First-principles data

According to r2SCAN meta-GGA, Li2BiPuO6 [R-3] has a net magnetization of 0.00 μB per atom.
According to r2SCAN meta-GGA, ZnPt₉V₂ [P4/mmm, tetragonal] has an elastic shear modulus of 103 GPa, an elastic modulus (E) of 271 GPa, a Poisson coefficient of 0.32, a volumetric mass density of 18 g/cm3, a B of 249 GPa and an A^U of 0.18.